Calculated properties

r²SCAN gives a neutral Ag vacancy in ScAg2In (Fm-3m) (64-atom cell) (remark: doubtful) an average DOS within approximately ±0.4 eV of the Fermi level of 0.438 states/eV per atom.
vdW-DF3-opt1 predicts that rutile RuO$_{2}$ has an average DOS within approximately ±0.4 eV of the Fermi level of 0.698 states/eV per atom.